compound	functional	remark	result
LiZn (110)/TiO₂ (110) [P4₂/mnm] interface, fit 2	r2SCAN+rVV10 with HSE06 band edges	this method failed a lab check: a barrier's change between two metals on one substrate	electron Schottky barrier 0.371 eV; hole Schottky barrier 3.00 eV
film of Ba₂TiSi₂O₈ (100) on NiTiO₃ (0001)	r2SCAN+rVV10 with HSE06 band edges	-	barrier height for holes going from Ba₂TiSi₂O₈ to NiTiO₃ -1.38 eV; barrier height for electrons going from NiTiO₃ to Ba₂TiSi₂O₈ 0.317 eV
film of GeSb₂Te₄ (0001) on YVO₄ (100)	r2SCAN+rVV10 with HSE06 band edges	-	barrier height for holes going from GeSb₂Te₄ to YVO₄ 3.92 eV; barrier height for electrons going from YVO₄ to GeSb₂Te₄ -0.302 eV
amorphous Al₂O₃ with a Nb₃Si metal gate	DFT-r2SCAN	a learned potential made the glass; this method failed a lab check: effective work function on HfO₂	WF_eff 3.97 eV
Tl(0001) on WC-ended W2C(110) (ζ-Fe2N structure)	r2SCAN+rVV10	-	separation work 1.67 J/m²; work of adhesion W_ad (at most 2γ_metal) 0.938 J/m²; contact angle (CA) 0 °; interfacial distance 1.98 Å
FeAl₆ (111) deposited on OsSi (110)	r2SCAN+rVV10	-	smallest cross-interface atomic separation 2.31 Å; potential step due to the interface dipole -1.03 eV
film of cubic GeTe (100) on CdAs₂O₆ (101̄0), fit 2	r2SCAN+rVV10 with HSE06 band edges	-	barrier height for holes going from GeTe to CdAs₂O₆ 4.87 eV; barrier height for electrons going from CdAs₂O₆ to GeTe 0.931 eV
CoPt (001) deposited on Cu₂CdSiTe₄ (001)	r2SCAN+rVV10	-	smallest cross-interface atomic separation 2.49 Å; potential step due to the interface dipole -0.114 eV
amorphous HfO₂ with a Cr₃Hf metal gate	DFT-r2SCAN	a learned potential made the glass	vacuum work function of the electrode cleaved from the insulator 3.62 eV; work of separation W_sep without relaxation 3.34 J/m²
film of BaSi₂O₅ (100) on MgAl₂C₂ (0001)	r2SCAN+rVV10 with HSE06 band edges	-	barrier height for holes going from BaSi₂O₅ to MgAl₂C₂ -4.95 eV; barrier height for electrons going from MgAl₂C₂ to BaSi₂O₅ -0.792 eV
amorphous HfSiO₄ with an Al₃Tl metal gate	DFT-r2SCAN	a learned potential made the glass; this method failed a lab check: effective work function on HfO₂	WF_eff 3.90 eV
KNbO₃/LaScO₃ heterostructure, strained to KNbO₃ (001)	a dielectric-dependent hybrid with spin–orbit coupling	-	barrier height for holes going from KNbO₃ to LaScO₃ 0.104 eV; theoretical energy gap of KNbO₃ 2.89 eV; theoretical energy gap of LaScO₃ 6.20 eV
Al (111) deposited on KInTe₂ (110), fit 2	r2SCAN+rVV10	-	smallest cross-interface atomic separation 3.26 Å; potential step due to the interface dipole 1.24 eV
Ti₂InN (0001)/SrIn₂P₂ (0001) interface	r2SCAN+rVV10 with HSE06 band edges	this method failed a lab check: a barrier's change between two metals on one substrate	electron Schottky barrier 0.991 eV; hole Schottky barrier 0.0117 eV
Pm-3m FeRh(100) on P42/mnm TiO2(100)	r2SCAN+rVV10	-	smallest cross-interface atomic separation 1.97 Å; potential step due to the interface dipole -1.78 eV
Fe (110) deposited on ZrGe₂ (001)	r2SCAN+rVV10	-	ideal work of separation (W_sep) 3.10 J/m²; smallest cross-interface atomic separation 2.30 Å; V_CPD 0.742 eV